Calculated properties

The (010) surface of NiAgSe3 (space group C2/m) (5.8 Å film) was studied in HSE06 (remark: doubtful), where its calculated minimum direct band gap equals 0.575 eV.
The (001) surface of Ta4SiSe8 (space group F-43m, No. 216) (10.3 Å thick) was studied in HSE06, where its calculated minimum direct band gap equals 0.838 eV.
Within HSE06, the (11-20) surface of ordered Ga0.4Al0.6P (space group R3m, No. 160) (3.9 Å thick) is found to have a calculated minimum direct band gap of 3.034 eV.
Within HSE06, the (11-20) surface of KRhTe2 (space group R3m, No. 160) (8.2 Å thick) is found to have a calculated minimum direct band gap of 0.933 eV.
The (100) surface of ordered Hg0.75Zn0.25Te (space group I-42m, No. 121) (6.4 Å thick) was studied in HSE06 (remark: doubtful: the cells may differ in a second way, such as a distortion that only some of them made, so their differences needn't come from the stated change), where its calculated minimum direct band gap equals 1.863 eV.
The (100) surface of BaMgBi2 (space group P4/nmm, No. 129) (4.7 Å thick) was studied in PBEsol, where its calculated minimum direct band gap equals 0.286 eV.
Within HSE12s+SOC, perovskite LuGaO3 (space group Pnma, No. 62) is found to have a calculated minimum direct band gap of 6.096 eV.
The (010) surface of BaCaCdAsBi (space group Cmc21, No. 36) (9.3 Å thick) was studied in HSE06, where its calculated minimum direct band gap equals 0.474 eV.
Within HISS, the (010) surface of ordered Ga0.6Al0.4P0.8Sb0.2 (space group Cm, No. 8) (3.9 Å thick) is found to have a calculated minimum direct band gap of 2.904 eV.
Al5PSb4 (space group I-4) was studied in LDA, where its calculated minimum direct band gap equals 1.482 eV.
A sheet of 2H-WTe2 (space group P63/mmc) (4 layers) was studied in PBE0@PBE, where its calculated minimum direct band gap equals 2.114 eV.
SrBe2P2 (space group I4/mmm) was studied in LAK, where its calculated minimum direct band gap equals 1.241 eV.
Within HSE06, the (001) surface of MgCd2SSe2 (space group Immm, No. 71) (11.7 Å thick) is found to have a calculated minimum direct band gap of 1.085 eV.
Within LDA, CdCN2 (space group I-42d, No. 122) is found to have a calculated minimum direct band gap of 2.772 eV.
Within HSE06+D3, a nanosheet of AsSe2 (space group C2/m, No. 12) (3 layers thick) is found to have a calculated minimum direct band gap of 1.827 eV.
Within PBEsol, the (100) surface of ordered In0.4Al0.6P (space group C2, No. 5) (4.4 Å thick) is found to have a calculated minimum direct band gap of 0.917 eV.
Within MGGAC, WSTe (space group R3m, No. 160) is found to have a calculated minimum direct band gap of 1.799 eV.
CaZnPH (space group P63mc, No. 186) was studied in PBEsol, where its calculated minimum direct band gap equals 1.880 eV.
A (010) film of Al2Si2O7 (about 12 Å thick (on the ordered crystal's own axes), with Sc for the outermost Al) was studied in HSE06, where its calculated minimum direct band gap equals 5.537 eV.
Within HSE06, the (100) surface of BaAg2SiSe2Te2 (space group C2, No. 5) (7.3 Å thick) is found to have a calculated minimum direct band gap of 2.498 eV.
Within r²SCAN, the (010) surface of BaCaSi (space group Pnma, No. 62) (12.5 Å thick) is found to have a calculated minimum direct band gap of 0.500 eV.
Within r2SCAN+D3(BJ), the (001) surface of RbNaMgO2 (space group C2/c) (6.9 Å film) is found to have a calculated minimum direct band gap of 2.051 eV.
The (100) surface of PbTi2O5 (space group Pmmn, No. 59) (7.4 Å thick) was studied in HSE12s, where its calculated minimum direct band gap equals 4.533 eV.
Within GW (G₀W₀@PBE), the (11-20) surface of CsRbAuCl (space group R3m) (7.2 Å film) (remark: doubtful) is found to have a calculated minimum direct band gap of 5.433 eV.